Crystal & Case & Method & Interatomic W-Cl distance in the activated complex (bond made by the reaction) [angstrom] & W–Cl distance at the saddle point, shorter of two bonds broken by the reaction [angstrom] & r‡(W-Cl), longer of two cleaved bonds [angstrom] & Lower bound on the imaginary frequency of the transition state [cm^-1] \\
\hline
W(110) bearing 5.3 terrace Cl per nm² & etch step *WOCl + *Cl → WOCl2(g) (the W is an adatom, and takes Cl from the terrace), 1.13 nm² cell & r²SCAN+rVV10 & 2.58 & 3.30 & 4.82 & 56 \\